Computed values

We ran rev-vdW-DF2 on 4L-MoSe2 in the AbA/CaC/BcB/CbC configuration (stacking listed bottom to top, anions in uppercase) (remark: not checked against measurements) and found that its valence-band maximum (VBM) vs. vacuum above the slab is -5.195 eV and its conduction band edge with respect to the vacuum level above the slab is -4.276 eV.
We ran rev-vdW-DF2 with spin-orbit coupling on a 3-layer stack of MoSi2N4 in AbBcBbA BcCaCcB AbBcBbA stacking (sites lettered from the bottom, anions in capitals) (remark: not checked against measurements) and found that its valence band maximum at the Γ point with respect to the top-surface vacuum level is -5.558 eV, its fraction of the VBM state localized on layer 1 from the bottom is 42 %, its fraction of the VBM state localized on layer 2 from the bottom is 16 %, its fraction of the VBM state localized on layer 3 from the bottom is 42 %, its CBM energy at the K point referenced to the top-surface vacuum level is -3.972 eV and its wavefunction weight on layer 1 from the bottom at the conduction band edge E_c is 0.00 %.